Simulation summary

1. Ba₂Pt₃ intermetallic, film with its surfaces parallel to the (110) planes, thickness ~7 Å, Ni replacing the outermost Pt atoms: rev-vdW-DF2 calculated band gap 0.00 eV
2. Ti4CrPd3 (P4/mmm), (110) surface, 6.2 Å film: DFT-r2SCAN calculated band gap 0.00 eV
3. Mg7Y3Ru (P63/mmc), Ir substituting for Ru, 1 in 4: MACE-MPA-0 (machine-learned potential) substitution energy -0.98 eV
4. tetragonal cadmium mercury sulfide CdHg₂S₃ (I-4m2, no. 119), V_Hg[0] defect, 30-site supercell, all Δμ = 0 relative to the elemental phases: DFT-r2SCAN defect formation energy 2.89 eV
5. hexagonal La₃CuSiSe₇ (P6₃, no. 173), Br_Se defect (site 2 of 3), substituted fraction x = 1/14: SevenNet-0 (machine-learned potential) substitution energy -0.26 eV
6. ilmenite-type zinc metagermanate (R-3, no. 148), Pt_Ge defect, substituted fraction x = 1/8: evGW0@r2SCAN calculated widest gap near the Fermi level 4.045 eV, calculated gap between filled and empty levels 4.045 eV
7. monoclinic HfH₂Se₂ (C2/m, no. 12), (110) slab, film 13.2 angstroms in thickness: DFT (LDA) electron affinity 5.40 eV
8. monoclinic rubidium hydrosulfide (P2₁/m, no. 11), (010) slab, film 10.1 angstroms in thickness: GW (G₀W₀@r2SCAN) (remark: doubtful) calculated band gap 5.96 eV
9. tetragonal Zr₂Rh₂In intermetallic (P4/mbm, no. 127), (100) slab, film 7.5 angstroms in thickness: DFT-r2SCAN surface energy 1.81 J/m2
10. cubic HfAu₂Al intermetallic (Fm-3m, no. 225), Zn_Au defect, substituted fraction x = 1/16: DFT (LDA) (remark: doubtful: it includes the strain energy of another functional's geometry) substitution energy 0.92 eV
11. HfRhAs (Pnma): AM05 (remark: doubtful: it includes the strain energy of another functional's geometry) energy of formation -1.00 eV/atom
12. tetragonal Mg₂Sc₃Hf intermetallic (P4/mmm, no. 123), In_Mg defect, substituted fraction x = 1/8: DFT-PBEsol density of states within about 0.4 eV of the Fermi level 1.069 states/eV per atom
13. Co2Ag3Cu (P3m1): SevenNet-0 (machine-learned potential) bulk modulus 119 GPa
14. tetragonal MgCu₂GeSe₄ (I-42m, no. 121): PET-OMat-S (machine-learned potential) volume 23.3 Å³/atom
15. orthorhombic MgCdSSe (Pmn2₁, no. 31), (100) slab, film 10.4 angstroms in thickness: r2SCAN+D3(BJ) surface energy 0.58 J/m2
16. tetragonal cadmium antimonide CdSb₂ (I4₁22, no. 98), Te_Sb defect, substituted fraction x = 1/16: GAM (remark: doubtful: it includes the strain energy of another functional's geometry) substitution energy -0.12 eV